First-principles data

## monoclinic hafnium oxide, W_{Hf}-Hᵢ pair, charge -1, spin 1, about C1 symmetry, nucleus: W with 1 H at 1.64 Å and 7 O at 2.01 to 2.67 Å, part of the defect and with the most spin
HSE06 results
remark: transition-metal guests' couplings missed their lab check; much of the isotropic part may be the PAW potential's error; the PAW potential made test molecules' isotropic parts too large; the orbital term is left out, and may be large; the isotropic part lacks core polarization; in a test radical the isotropic part was over 25% off the all-electron value
isotropic component of the ¹⁸³W hyperfine interaction: -164 MHz